With ωB97M-V/C-PCM//B3LYP-D4, we obtain for the aqueous cleavage of the V-O bond of VO(OH)2-OVO(OH)2 (a cluster model of V2O5) by F⁻ (3 further explicit waters, etchant at 1 mol/L, a path on which the metal first binds the new group) (remark: this method missed its lab check; includes the metal's uptake of water; the metal may hold too few waters; forms with a further bridge, which can be much lower, were left out) a ΔG of the intermediate vs. separated reactants (bond intact, new ligand other than H2O on the metal, 25 °C) of -32.4 kJ/mol and a Gibbs free energy of the product complex relative to the separated reactants at 25 °C of -6.5 kJ/mol.
Calculations on the aqueous cleavage of the Si-F bond of Si(OH)3-F by H3PO4 (3 further explicit waters, etchant at 1 mol/L, associative path) with ωB97M-V/SMD//B3LYP-D4 (remark: this method missed its lab check) yield a Gibbs free energy of the intermediate (adduct) relative to the separated reactants at 25 °C of 22.7 kJ/mol.